AcPaS4 (No. 123), 600 K by r2SCAN+rVV10 -> median heat-carrier MFP 12 nm, median vg of heat-carrying phonons 2.6 km s⁻¹, median heat-carrier lifetime 5.3 ps
LiAlP2S6 (No. 15), 600 K by r2SCAN+rVV10 -> median heat-carrier MFP 15 nm, median vg of heat-carrying phonons 2.9 km s⁻¹, median heat-carrier lifetime 4.3 ps
Ni2Te3O8 (C2/c), at 600 K by r2SCAN+U -> median heat-carrier MFP 15 nm, median vg of heat-carrying phonons 2.3 km s⁻¹, median heat-carrier lifetime 6.0 ps
LVOP (No. 62), 300 K by r2SCAN+U -> median heat-carrier MFP 14 nm, median vg of heat-carrying phonons 3.7 km s⁻¹, median heat-carrier lifetime 3.5 ps